Simulation summary

At the r²SCAN level, tetragonal ScSbSe (I4/mmm) shows a bulk modulus K of 75 GPa. According to r²SCAN, cubic platinum digermanide (PtGe2) (Fm-3m) (with the lattice vectors of PtSn2) has a density of states N(E) averaged over approximately EF ± 0.2 eV of 0.490 states/eV per atom and an average vF of 7.506 10⁵ m/s. At the r²SCAN level, Ba2Rh2Zn (R-3m) shows a softest optical mode frequency at q = 0 (negative if unstable) of 26.96 cm⁻¹. According to LDA, cubic HfRuIrGa (F-43m) (with the lattice vectors of TiRuIrGa) has a density of states N(E) averaged over approximately EF ± 0.2 eV of 0.068 states/eV per atom. At the MACE-MPA-0 (machine-learned potential) level, monoclinic NbW4Mo (C2/m) (+1.5% uniaxial deformation along [010]) (remark: without LO-TO splitting) shows a top zone-centre optical mode of 257 cm⁻¹. According to r²SCAN, K4ZnSb2 (R-3m) (+1% biaxial strain in the (10-10) plane) has a strain energy per atom of 0.841 meV per atom and a mean in-plane normal stress in the tension-positive convention of 0.311 GPa. According to HSE, rhombohedral KRhS2 (R-3m) has a calculated electronic band gap of 0.78 eV. At the PET-OMAD-S (machine-learned potential) level, tetragonal Sc2InY2N5 (I4mm) shows a bulk modulus K of 170 GPa.